Simulation summary

| crystal | space group | functional | result |
|---|---|---|---|
| trigonal ordered HfSe0.5S1.5 | P-3m1, no. 164 | DFT-HSE06 | calculated direct gap Eg^dir 1.66 eV; bandgap calculated with spin–orbit coupling (SOC) 1.43 eV |
| hexagonal RbCuSc2O4 | P-6m2, no. 187 | DFT-HSE06 | net magnetization 0.00 μ_B/atom |
| orthorhombic Sc8Ru7Te2 | Pma2, no. 28 | DFT-r2SCAN | mean atomic volume 19.0 Å^3/atom |
| rhombohedral Ga13Al14Ge2As27 | R3, no. 146 | r2SCANh | calculated bandgap 1.34 eV |
| monoclinic CsTi2W5Si14N28 | Pm, no. 6 | DFT-r2SCAN | mean atomic volume 13.3 Å^3/atom |
| MgCdPtO4 | P4122 | DFT-r2SCAN | mass density 7.74 g/cm^3; decomposition energy (negative if stable) -13 meV per atom; cohesion energy 4.36 eV atom⁻¹ |
| triclinic Bi6TiF22 | P-1, no. 2 | DFT-r2SCAN | formation enthalpy -2.76 eV atom⁻¹ |
| cubic KIr4Sb12 | Im-3, no. 204 | r2SCAN+rVV10 | formation enthalpy -0.41 eV atom⁻¹ |